HSE06 on r2SCAN geometries gives a Ga atom (bonded to 4 O; to 5 O without the defect; 2.39 Å from the defect) at an O vacancy holding two H (charge +2; as one H on metal and a hydroxyl; the missing O was bonded to 3 Ga and 1 Zn; nearest metals Ga at 1.8 Å, Ga at 2.0 Å, Ga at 2.4 Å, Zn at 2.7 Å and Ga at 3.5 Å) in amorphous phase of In-Ga-Zn-O with 1:4:1 cation stoichiometry (remark: such values missed their lab check; a learned potential made the glass) a quadrupole coupling C_Q of ⁷¹Ga of 11.4 MHz.

HSE06 on r2SCAN geometries predicts that a Ga atom (bonded to 4 O; 3.18 Å from the defect) at an O vacancy holding one H (charge -1; as H on metal; the missing O was bonded to 1 In and 2 Ga; nearest metals Ga at 1.4 Å, Ga at 1.6 Å, In at 2.4 Å, Ga at 2.9 Å and Ga at 3.4 Å) in indium gallium oxide (amorphous, 1 In per 5 Ga) (remark: such values missed their lab check; a learned potential made the glass; metals trap two of the electrons, and in HSE06 such forms are almost never as stable as charge +1) has a quadrupole coupling C_Q of ⁷¹Ga of -23.1 MHz.

LAK on r2SCAN geometries predicts that a Ga atom (bonded to 5 O; 3.57 Å from the defect) at an O vacancy with one H 3.0 Å away (charge -1; as H on metal; the missing O was bonded to 3 Ga; the metals nearest to the vacant site are Ga at 1.5 Å, Ga at 1.8 Å, Ga at 2.3 Å, Ga at 3.2 Å and Ga at 3.5 Å) in Ga2O3 (amorphous) (remark: such values missed their lab check; a learned potential made the glass; metals trap two of the electrons) has a quadrupole coupling C_Q of ⁷¹Ga of -10.6 MHz.

DFT-r2SCAN predicts that a Ga atom (bonded to 5 O; 3.26 Å from the defect) at an O vacancy with one H 2.4 Å away (charge -1; as H on metal; the missing O was bonded to 2 Ga and 1 Zn; the metals nearest to the vacant site are Ga at 1.5 Å, Zn at 1.7 Å, Ga at 2.1 Å, Ga at 2.6 Å and Ga at 2.9 Å) in amorphous Ga-Zn oxide (Ga:Zn = 5:1) (remark: such values missed their lab check; a learned potential made the glass; metals trap two of the electrons) has a quadrupole coupling C_Q of ⁷¹Ga of 19.4 MHz and a field-gradient asymmetry η of 0.88.

DFT-r2SCAN gives a Ga atom (bonded to 4 O; 3.14 Å from the defect) at interstitial H (charge -1; as H on metal; nearest metals Ga at 1.5 Å, Zn at 2.1 Å, Ga at 2.7 Å, Zn at 2.9 Å and Ga at 3.1 Å) in gallium zinc oxide (amorphous, 1 Ga per 1 Zn) (remark: such values missed their lab check; a learned potential made the glass; usually not the lowest form at this charge; includes a lasting rearrangement of the glass) a quadrupole coupling C_Q of ⁷¹Ga of -11.5 MHz and a field-gradient asymmetry η of 0.43.

DFT-r2SCAN predicts that a Ga atom (bonded to 5 O; to 4 O without the defect; 3.13 Å from the defect) at an O vacancy (charge +2; the missing O was bonded to 2 Ga and 1 Zn; nearest metals Ga at 2.3 Å, Zn at 2.3 Å, Ga at 2.4 Å, Ga at 3.1 Å and Ga at 3.4 Å) in gallium zinc oxide (amorphous, 2 Ga per 1 Zn) (remark: such values missed their lab check; a learned potential made the glass) has a quadrupole coupling C_Q of ⁷¹Ga of -15.6 MHz and a field-gradient asymmetry η of 0.30.

DFT-r2SCAN predicts that a Ga atom (bonded to 4 O; 3.93 Å from the defect) at interstitial H (charge -1; as H on metal; nearest metals Ga at 1.5 Å, In at 2.3 Å, Ga at 3.4 Å, Ga at 3.7 Å and Zn at 3.8 Å) in amorphous phase of In-Ga-Zn-O with 3:2:1 cation stoichiometry (remark: such values missed their lab check; a learned potential made the glass; usually not the lowest form at this charge; includes a lasting rearrangement of the glass) has a quadrupole coupling C_Q of ⁷¹Ga of 13.8 MHz and a field-gradient asymmetry η of 0.59.

HSE06 on r2SCAN geometries predicts that a Ga atom (bonded to 4 O; to 6 O without the defect; 2.07 Å from the defect) at an O vacancy (charge +2; the missing O was bonded to 2 In and 1 Ga; nearest metals Ga at 2.1 Å, In at 2.5 Å, In at 2.7 Å, In at 3.1 Å and In at 3.2 Å) in indium gallium oxide (amorphous, 3 In per 1 Ga) (remark: such values missed their lab check; a learned potential made the glass) has a quadrupole coupling C_Q of ⁷¹Ga of 18.2 MHz.

DFT-r2SCAN gives a Ga atom (bonded to 4 O; 2.53 Å from the defect) at interstitial H (charge -1; as a hydroxyl; nearest metals Ga at 2.4 Å, Ga at 2.5 Å, Zn at 2.8 Å, Ga at 2.8 Å and Zn at 3.3 Å) in gallium zinc oxide (amorphous, 1 Ga per 2 Zn) (remark: such values missed their lab check; a learned potential made the glass; it may ionize in a larger cell; metals trap two of the electrons, and in HSE06 such forms are almost never as stable as charge +1; includes a lasting rearrangement of the glass) a quadrupole coupling C_Q of ⁷¹Ga of -19.0 MHz and a field-gradient asymmetry η of 0.45.

LAK on r2SCAN geometries predicts that a Ga atom (bonded to 5 O at 1.85 to 2.22 Å) in amorphous phase of In-Ga-Zn-O with 1:2:1 cation stoichiometry (defect-free, quenched sample 5) (remark: such values missed their lab check; a learned potential made the glass) has a quadrupole coupling C_Q of ⁷¹Ga of 16.7 MHz.

r2SCAN with semicore states gives a Ga atom (bonded to 4 O at 1.79 to 1.94 Å) in amorphous In-Ga-Zn oxide (In:Ga:Zn = 2:1:2) (defect-free, quenched sample 7) (remark: such values missed their lab check; a learned potential made the glass) a quadrupole coupling C_Q of ⁷¹Ga of 35.3 MHz.

HSE06 on r2SCAN geometries gives a Ga atom (bonded to 4 O; 2.99 Å from the defect) at interstitial H (charge -1; as H on metal; nearest metals In at 1.8 Å, In at 2.2 Å, In at 2.5 Å, Ga at 3.0 Å and Ga at 3.2 Å) in indium gallium oxide (amorphous, 1 In per 1 Ga) (remark: such values missed their lab check; a learned potential made the glass; usually not the lowest form at this charge) a quadrupole coupling C_Q of ⁷¹Ga of -11.1 MHz.

DFT-r2SCAN gives a Ga atom (bonded to 4 O and 1 H; to 5 O without the defect; 1.79 Å from the defect) at an O vacancy holding one H (charge -1; as H on metal; the missing O was bonded to 1 In and 3 Ga; nearest metals Ga at 1.4 Å, Ga at 2.0 Å, Ga at 2.3 Å, In at 3.1 Å and Ga at 3.3 Å) in indium gallium oxide (amorphous, 1 In per 2 Ga) (remark: such values missed their lab check; a learned potential made the glass; metals trap two of the electrons, and in HSE06 such forms are almost never as stable as charge +1) a quadrupole coupling C_Q of ⁷¹Ga of -12.6 MHz and a field-gradient asymmetry η of 0.47.

HSE06 on r2SCAN geometries gives a Ga atom (bonded to 4 O; 3.33 Å from the defect) at interstitial H (charge -1; as H on metal; nearest metals Zn at 1.7 Å, In at 1.9 Å, Zn at 2.6 Å, In at 3.2 Å and In at 3.3 Å) in amorphous phase of In-Ga-Zn-O with 5:1:3 cation stoichiometry (remark: such values missed their lab check; a learned potential made the glass; usually not the lowest form at this charge; includes a lasting rearrangement of the glass; the sign means little, as η is near 1) a quadrupole coupling C_Q of ⁷¹Ga of 10.3 MHz.

DFT-r2SCAN gives a Ga atom (with a share of the trapped electrons; neighbours O at 1.94, 1.95 and 1.97 Å; nearest metal Zn at 2.44 Å; 1.47 Å from the defect) at an O vacancy with one H 3.4 Å away (charge -1; as H on metal; the missing O was bonded to 3 In and 1 Ga; the metals nearest to the vacant site are Ga at 1.5 Å, Zn at 1.9 Å, Ga at 2.2 Å, Zn at 3.2 Å and Ga at 3.3 Å) in InGaZnO4 (amorphous) (remark: such values missed their lab check; a learned potential made the glass; metals trap two of the electrons, and in HSE06 such forms are almost never as stable as charge +1; the sign means little, as η is near 1) a quadrupole coupling C_Q of ⁷¹Ga of 15.6 MHz and a field-gradient asymmetry η of 0.88.

HSE06 on r2SCAN geometries predicts that a Ga atom (neighbours O at 1.90, 1.95, 1.98 and 2.03 Å; H at 1.69 Å; nearest metal Zn at 2.82 Å; 1.69 Å from the defect) at an O vacancy with one H 3.9 Å away (charge -1; as H on metal; the missing O was bonded to 1 Ga and 3 Zn; the metals nearest to the vacant site are Ga at 1.6 Å, Zn at 1.6 Å, Ga at 2.0 Å, Ga at 3.2 Å and Ga at 3.3 Å) in amorphous phase of In-Ga-Zn-O with 1:3:2 cation stoichiometry (remark: such values missed their lab check; a learned potential made the glass; it may ionize in a larger cell; metals trap two of the electrons, and in HSE06 such forms are almost never as stable as charge +1) has a quadrupole coupling C_Q of ⁷¹Ga of -20.4 MHz and a field-gradient asymmetry η of 0.78.

DFT-r2SCAN predicts that a Ga atom (bonded to 4 O; 3.62 Å from the defect) at an O vacancy (charge 0; the missing O was bonded to 1 In and 3 Zn; nearest metals Zn at 1.5 Å, Zn at 1.6 Å, Zn at 1.6 Å, In at 2.4 Å and Zn at 3.6 Å) in amorphous phase of In-Ga-Zn-O with 1:1:4 cation stoichiometry (remark: such values missed their lab check; a learned potential made the glass; the sign means little, as η is near 1) has a quadrupole coupling C_Q of ⁷¹Ga of 10.3 MHz and a field-gradient asymmetry η of 0.98.

HSE06 on r2SCAN geometries gives a Ga atom (bonded to 4 O; 2.57 Å from the defect) at interstitial H (charge -1; as a hydroxyl; nearest metals Ga at 2.6 Å, Ga at 2.6 Å, Ga at 2.8 Å, Ga at 3.4 Å and Zn at 3.4 Å) in amorphous phase of In-Ga-Zn-O with 2:3:1 cation stoichiometry (remark: such values missed their lab check; a learned potential made the glass; it may ionize in a larger cell; metals trap two of the electrons, and in HSE06 such forms are almost never as stable as charge +1) a quadrupole coupling C_Q of ⁷¹Ga of -12.7 MHz.

HSE06 on r2SCAN geometries predicts that a Ga atom (bonded to 4 O; 3.10 Å from the defect) at interstitial H (charge -1; as H on metal; nearest metals Zn at 1.5 Å, Zn at 2.0 Å, Zn at 2.7 Å, Zn at 2.8 Å and Zn at 3.0 Å) in gallium zinc oxide (amorphous, 1 Ga per 5 Zn) (remark: such values missed their lab check; a learned potential made the glass; usually not the lowest form at this charge) has a quadrupole coupling C_Q of ⁷¹Ga of 6.9 MHz.

LAK on r2SCAN geometries gives a Ga atom (bonded to 5 O; to 4 O without the defect; 3.05 Å from the defect) at an O vacancy (charge 0; the missing O was bonded to 2 In and 1 Ga; nearest metals Ga at 1.7 Å, In at 1.9 Å, In at 2.4 Å, In at 3.0 Å and Ga at 3.1 Å) in amorphous In-Ga oxide (In:Ga = 2:1) (remark: such values missed their lab check; a learned potential made the glass) a quadrupole coupling C_Q of ⁷¹Ga of -17.9 MHz.

r2SCAN with semicore states predicts that a Ga atom (bonded to 4 O at 1.83 to 1.90 Å) in amorphous phase of In-Ga-Zn-O with 5:1:6 cation stoichiometry (defect-free, quenched sample 5) (remark: such values missed their lab check; a learned potential made the glass) has a quadrupole coupling C_Q of ⁷¹Ga of -11.1 MHz.

HSE06 on r2SCAN geometries predicts that a Ga atom (bonded to 4 O; 2.84 Å from the defect) at interstitial H (charge -1; as a hydroxyl; nearest metals Zn at 2.5 Å, Zn at 2.5 Å, Zn at 2.7 Å, Ga at 2.8 Å and In at 3.1 Å) in amorphous phase of In-Ga-Zn-O with 1:1:2 cation stoichiometry (remark: such values missed their lab check; a learned potential made the glass; it may ionize in a larger cell; metals trap two of the electrons, and in HSE06 such forms are almost never as stable as charge +1; includes a lasting rearrangement of the glass) has a quadrupole coupling C_Q of ⁷¹Ga of -22.6 MHz.

DFT-r2SCAN gives a Ga atom (bonded to 5 O; 3.78 Å from the defect) at an O vacancy holding one H (charge +1; as H on metal; the missing O was bonded to 4 In; nearest metals In at 2.0 Å, In at 2.5 Å, In at 2.6 Å, In at 3.4 Å and In at 4.2 Å) in amorphous phase of In-Ga-Zn-O with 10:1:1 cation stoichiometry (remark: such values missed their lab check; a learned potential made the glass) a quadrupole coupling C_Q of ⁷¹Ga of 24.0 MHz and a field-gradient asymmetry η of 0.82.

DFT-r2SCAN gives a Ga atom (neighbours O at 1.82, 1.85, 1.88 and 1.90 Å; nearest metal Zn at 2.90 Å; 2.59 Å from the defect) at interstitial H (charge +1; as a hydroxyl; nearest metals Ga at 2.6 Å, In at 2.6 Å, In at 2.8 Å, In at 3.0 Å and In at 3.3 Å) in amorphous phase of In-Ga-Zn-O with 4:1:1 cation stoichiometry (remark: such values missed their lab check; a learned potential made the glass; the structure isn't a minimum in HSE06; includes a lasting rearrangement of the glass) a quadrupole coupling C_Q of ⁷¹Ga of 20.6 MHz and a field-gradient asymmetry η of 0.39.